r2SCAN gives a (111)-oriented tetragonal PZr3 surface [No. 86] a WF of 3.6 eV. HSE06+D3 gives tetragonal NaRbTe [No. 129] a magnetic moment per atom of 0.0 μ_B/atom. r2SCAN gives cubic Eu2H6Rh [No. 225] a magnetic moment per atom of 1.6 μ_B/atom. HSE06 with spin-orbit coupling predicts that monoclinic In2Te5 [No. 12] has a calculated VBM–CBM gap of 1.1 eV. r2SCAN gives wadsleyite (Mg2SiO4) [Imma] a magnetic moment per atom of 0.0 μ_B/atom. r2SCAN predicts that tetragonal Nb2O6Ti [No. 102] has a cell volume per atom of 11 Å3/atom. HSE06 with spin-orbit coupling where it matters, at 300 K gives rhombohedral Ga4HgSb4Te [No. 160] an electron density-of-states effective mass (HSE06) of 0.03 m0. MPB, on r2SCAN with the gap of HSE06 predicts that tetragonal BaO15Sr4Ti5 [No. 123] has a shortest wavelength with anomalous dispersion in a waveguide of 695 nm. r2SCAN predicts that orthorhombic AlGa2InO6 [No. 33] has a calculated EP at the smallest direct gap of 0.49 eV. r2SCAN gives a (001)-oriented tetragonal Al4NiZn surface [No. 140] (spin polarization neglected) a surface energy per unit area of 1.3 J m-2. PBEsol predicts that trigonal C2In2NbTi3 [No. 156] has a cell volume per atom of 15 Å3/atom. r2SCAN gives a (20-21)-oriented barium tetragermanate-type BaO9Si4 surface [No. 150] a surface energy per unit area of 1.3 J m-2. HSE06 predicts that rhombohedral BaO2Sr [No. 166] (temperature: 300) has a lattice thermal conductivity along the most conductive direction at 300 K from the Boltzmann transport equation with HSE06 of 3.65 W m⁻¹ K⁻¹, a direction-averaged LTC in the isotopically pure limit at 300 K (phonon BTE at the HSE06 level) of 3.64 W m⁻¹ K⁻¹, a four-phonon scattering fraction for heat-carrying phonons at 300 K (BTE, HSE06) of 13.6 %, a phonon MFP at 50% of cumulative κL at 300 K from the HSE06 Boltzmann transport equation of 10.5 nm, a lattice thermal conductivity κa at 300 K (Boltzmann transport, HSE06 hybrid functional) of 3.65 W m⁻¹ K⁻¹ and a lattice thermal conductivity κb at 300 K from HSE06 BTE calculations of 3.65 W m⁻¹ K⁻¹. r2SCAN gives hexagonal Ag2MgSr [No. 194] an enthalpy of formation of -0.2 eV/atom. PBEsol, with HSE06's band energies predicts that DyGaO3 [Pnma] has a share of electron resistivity from LA and TA phonon scattering (nearest 5%) of 0.00 %, a momentum relaxation time τm of electrons of 29 fs, an electron mobility μe along the most favorable axis, from full electron–phonon matrix elements of 130 cm2/V·s, a magnitude of the Seebeck coefficient at an electron concentration of 10¹⁸ cm⁻³ in that model of 330 uV/K, a m*_DOS (electrons, HSE06 bands) of 0.42 m0 and a weighted electron mobility μ(m*_DOS/me)^(3/2) of 32 cm2/V·s. r2SCAN gives a (10-1)-oriented monoclinic Ba2GeTe4 surface [No. 11] a surface energy per unit area of 0.2 J m-2. r2SCAN+rVV10 predicts that monoclinic Ru2W [No. 11] has an enthalpy of formation of 0.0 eV/atom. optB86b-vdW gives SnBr2 [Pnma] a magnetic moment per atom of 0.0 μ_B/atom. HSE06 predicts that CaScO(BO3) [Pnma] (temperature: 300) has a HSE06 κph(300 K) along the crystallographic c axis from the Peierls–Boltzmann equation of 2.92 W m⁻¹ K⁻¹. r2SCAN+rVV10 gives tetragonal Bi2Pd6Sn [No. 107] a mass density of 11.42 g/cm3, a formation energy ΔEcp relative to the most competing phases of 32 meV/atom, a cohesive energy per atom of 4.28 eV/atom and a DOS at EF of 0.39 per eV per atom. r2SCAN gives a (001)-oriented orthorhombic MnMoN2 surface [No. 57] a WF of 3.7 eV. HSE06 predicts that Cs2Mo3O10 [C2/c] has a calculated direct band gap of 5.01 eV and a calculated E_gap with SO coupling of 4.93 eV. r2SCAN+U predicts that orthorhombic O5Ti2Y [No. 31] has a calculated VBM–CBM gap of 0.9 eV. r2SCAN+rVV10 gives a (130)-oriented orthorhombic BiLaSn surface [No. 63] a surface energy per unit area of 0.9 J m-2.